DFT results

compound  case  method  remark  forward activation barrier starting from the adsorbed reactant [eV]  energy of the TS referenced to the separated reactants [eV]  transition-state energy relative to the adsorbed products [eV]  overall activation energy with desorption included, taken as the largest climb from any state to a later one [eV]
α-cristobalite SiO2(101) at a surface fluorine density of 4.9 nm⁻²  ligand transfer F* + Al(C2H5)3 → C2H5* + AlF(C2H5)2, which hands C2H5 to a top Si atom (originally bonded to 3 O and 1 F), lateral cell area of 1.63 nm²  RPBE//r2SCAN+rVV10  r2SCAN+rVV10 missed its lab check on barriers; a higher saddle may lie on the way  1.20  1.57  1.75  1.57